Calculated properties

BaAg₂ in I4₁/amd, #141 by r2SCAN -> first-neighbor distance r(Ag–Ag) 2.75 angstrom, Ba–Ag nearest-neighbor distance 3.54 angstrom
C₁₂H₃₂Cl₂CuN₄O₈ in P1̄, #2 by r²SCAN+rVV10 -> electric field gradient Vzz at Cu -2.89 ×10²¹ V/m², copper electric field gradient (EFG) asymmetry parameter 0.87, size of the Cu NMR quadrupolar coupling CQ 15.4 MHz, highest Cu NQR frequency 8.59 MHz, electric field gradient Vzz at Cl -0.21 ×10²¹ V/m², chlorine electric field gradient (EFG) asymmetry parameter 0.75
Ba₅In₅Sn in P6̄m2, #187 by r2SCAN -> interband part of Im ε(ω) at a photon energy of 3 eV 13, interband part of Im ε(ω) at a photon energy of 5 eV 4.3
EuNp(PO₄)₂ in P1̄, #2 by r²SCAN+U -> Drude plasma frequency 0.32 eV, rms electron group velocity at EF 0.21 ×10⁵ m/s, product of resistivity and mean free path 114 ×10⁻¹⁶ Ω m², plasma frequency along the direction where it is lowest 0.20 eV, maximum plasma energy ħω_p 0.43 eV, resistivity–mean free path product along the best axis 73.3 ×10⁻¹⁶ Ω m²
PdAu₂Bi₄ in R3̄m, #166 by r²SCAN+rVV10 -> bandgap calculated with spin–orbit coupling (SOC) 0.00 eV
Ti₅Si₂Te in I4/mcm, #140 by r2SCAN -> unscreened Drude plasma energy 2.59 eV, minimum principal-axis bare plasma energy ħω_p,min 2.42 eV, energy of the lowest-lying plasmon 18.77 eV, solar absorptance of an opaque sample 47 %, daylight transmission at 10 nm thickness 27 %, hyperbolic bandwidth 0.00 eV
Y₂AuZn₁₆ in R3m, #160 by r2SCAN -> K0 98 GPa
Mg₄AgAu₁₅ in P4/mmm, #123 by r2SCAN -> mean interband ε″ (800–2500 nm) 19